Computed values

crystal  space group  case  functional  remark  result
LiY3  P63/mmc  -  PET-OMat-S (machine-learned potential)  doubtful: the cell and its end members may not have kept one structure  mixing energy relative to Li and Y in the P63/mmc structure 176.3 meV atom⁻¹
Sc4CoAl3  No. 123  Ru atom occupying a Co lattice site (RuCo), 1 of 4 replaced  r2SCAN  -  substitution energy E_sub -0.71 eV